DFT results

reaction SiHCl3* → SiHCl2* + Cl* on Si-terminated NiSi2(111) precovered with 1.7 PF3 per nm², supercell area of 1.15 nm²; optB88-vdW//rev-vdW-DF2 (remark: the same calculation in rev-vdW-DF2 missed its lab check on clean surfaces' barriers; DFT didn't follow the whole path; it binds differently on the clean surface); transition-state energy relative to that on the clean surface, both referenced to the gas phase -0.13 eV
the reaction SiH3N(CH3)2* → SiH2N(CH3)2* + H* on Si-terminated tetragonal MoSi2(112) precovered with 2.4 (CH3)3CN per nm², 1.65 nm² cell; r²SCAN+rVV10//rev-vdW-DF2 (remark: the same calculation in rev-vdW-DF2 missed its lab check on clean surfaces' barriers; it binds differently on the clean surface; the clean surface's cell may differ in width); transition-state energy relative to that on the clean surface, both referenced to the gas phase 1.75 eV
reaction MoO2(acac)2* → MoO2(CH3C(O)CHC(CH2)O)(acac)* + H* on Mo(321) precovered with 7.8 O per nm², 1.67 nm² cell, acac: acetylacetonate; RPBE//rev-vdW-DF2 (remark: the clean surface was searched harder than the layer; it binds differently on the clean surface); transition-state energy relative to that on the clean surface, both referenced to the gas phase 3.80 eV
the reaction (CH3)2NNH2* → N(CH3)2* + NH2* on Rh(111) precovered with 1.9 (Cp) per nm², 1.57 nm² cell; optB88-vdW//rev-vdW-DF2 (remark: the same calculation in rev-vdW-DF2 missed its lab check on clean surfaces' barriers; the clean surface's cell may differ in width); transition-state energy relative to that on the clean surface, both referenced to the gas phase 0.35 eV
the reaction H2* → 2 H* on Al/Sc-terminated Al3Sc(111) precovered with 8.6 CH3 per nm², 1.16 nm² cell; r²SCAN+rVV10//rev-vdW-DF2 (remark: the same calculation in rev-vdW-DF2 missed its lab check on clean surfaces' barriers; it binds differently on the clean surface); transition-state energy relative to that on the clean surface, both referenced to the gas phase 0.38 eV
splitting of surface-bound Si2Cl6 into adsorbed SiCl2SiCl3 and one chlorine adatom on the silicon-terminated (10-12) face of NbSi2 precovered with 5.2 bromine atoms per square nanometer, supercell area of 1.53 nm²; r²SCAN+rVV10//rev-vdW-DF2 (remark: the same calculation in rev-vdW-DF2 missed its lab check on clean surfaces' barriers; DFT didn't follow the whole path; it binds differently on the clean surface); transition-state energy relative to that on the clean surface, both referenced to the gas phase 0.64 eV
the reaction Ir(acac)(CO)2* → Ir(acac)(CO)* + CO* on Ir(211) precovered with 2.2 Si per nm², 1.82 nm² cell, acac: acetylacetonate; RPBE//rev-vdW-DF2 (remark: it binds differently on the clean surface; the top lies below the separated reactants or products); transition-state energy relative to that on the clean surface, both referenced to the gas phase 0.79 eV
reaction Al(CH3)2Cl* → Al(CH3)Cl* + CH3* on Al/Co-terminated CoAl(110) precovered with 6.6 CO per nm², supercell area of 0.91 nm²; r²SCAN+rVV10//rev-vdW-DF2 (remark: the same calculation in rev-vdW-DF2 missed its lab check on clean surfaces' barriers; the saddle has no imaginary mode on a rigid slab; the layer rearranges into a higher form than its reference, and a lower one may exist; the slab's lower magnetic state isn't used; it binds differently on the clean surface); transition-state energy relative to that on the clean surface, both referenced to the gas phase 0.52 eV